Simulation summary

Crystal & System & Functional & Remark & Sc 2p core-level shift with respect to Sc_Si in the -1 charge state [eV] & Initial-state Sc 2p binding-energy shift with respect to the Sc_Si defect with charge -1 [eV] & Core-hole screening contribution to the Sc 2p binding-energy shift with respect to substitutional Sc_Si with charge -1 [eV] \\
\hline
4H-silicon carbide & P dopant on a Si site complexed with a Sc dopant on a Si site, 4H polytype, charge 0, on the Si site with 4 C at 1.88 to 1.89 Å, atom: Sc with 4 C at 2.10 to 2.14 Å, part of the defect & r2SCAN ΔSCF & such values missed their lab check, which had only other elements & 0.49 & 0.49 & 0.00 \\